Calculated properties

According to TASK, interstitial O near the interface of amorphous SiO2 on amorphous InGaZnO4 (model 2) (4.0 Å into the amorphous InGaZnO4 from interface 2, bonded to 2 In + 1 Zn at charge +1, bonded to 2 In + 1 Zn at charge -2) (remark: one site in one model; the glass itself may hold the carrier; the defect moves or rebonds away from this site; the same calculation in HSE06 missed its lab check) has a (+1/0) charge transition level above the VBM of amorphous InGaZnO<sub>4</sub> of 0.16 eV.

According to TASK, V_O + N near the interface of a-Al<sub>2</sub>O<sub>3</sub> on a-InGaZnO<sub>4</sub> (at a depth of 2.0 Å in amorphous Al<sub>2</sub>O<sub>3</sub> from interface 2) (remark: one site in one model; a metastable level in HSE06; the passivant doesn't stay bonded at the defect; includes a wider rearrangement of the stack; an unsure charge correction; its depth differs with its charge; the same calculation in HSE06 missed its lab check) has a (+4/+3) charge transition level above the VBM of amorphous InGaZnO<sub>4</sub> of 1.51 eV.